(11$\bar{2}$0)-oriented In$_4$GaAs$_5$ surface (R3m), 8.5-Å-thick slab / PBE+D4 (remark: doubtful: it includes the strain energy of another functional's geometry) / surface energy γ 0.64 J m-2
(001)-oriented CoPtSi$_2$ surface (P2$_1$), 9.6-Å-thick slab / MACE-MPA-0 (machine-learned potential) / surface energy γ 1.25 J m-2
(111)-oriented fluorite-type Al$_2$Cu surface (Fm$\bar{3}$m), 9.9-Å-thick slab / EAM (force field) / surface energy γ 1.05 J m-2
(001)-oriented SrPtIn$_2$ surface (Cmcm), 4.0-Å-thick slab / PET-OMat-S (machine-learned potential) / surface energy γ 0.78 J m-2
(110)-oriented Pb$_2$SSe surface (P4/mmm), 12.0-Å-thick slab / GGA-PBE (remark: doubtful: it includes the strain energy of another functional's geometry) / surface energy γ 0.14 J m-2
(11$\bar{2}$0)-oriented α-germanium telluride surface (R3m), 8.4-Å-thick slab / LAK (remark: doubtful: it includes the strain energy of another functional's geometry) / surface energy γ 0.17 J m-2
zinc germanium nitride (ZnGeN$_2$) (R3m), (11$\bar{2}$0) slab, 9.5-Å-thick slab / LDA (remark: doubtful: it includes the strain energy of another functional's geometry) / surface energy γ 1.45 J m-2
MoB (I41/amd), (110) surface, 6.6 Å film / LDA / surface energy γ 3.24 J m-2
(11$\bar{2}$0)-oriented Al$_2$NP surface (P3m1), 7.0-Å-thick slab / GGA-PBEsol (remark: doubtful: it includes the strain energy of another functional's geometry) / surface energy γ 0.48 J m-2
diniobium carbide (Nb$_2$C) (P$\bar{3}$m1), (11$\bar{2}$0) slab, 6.3-Å-thick slab / PET-OMat-S (machine-learned potential) / surface energy γ 2.89 J m-2
CoF3 (R-3c), (10-10) surface, 4.4 Å film / PET-OMat-S (machine-learned potential) (remark: not the ground state) / surface energy γ 0.22 J m-2
(001)-oriented CrB-type nickel monoboride surface, 10.4-Å-thick slab / GGA-PBEsol (remark: doubtful: it includes the strain energy of another functional's geometry) / surface energy γ 2.85 J m-2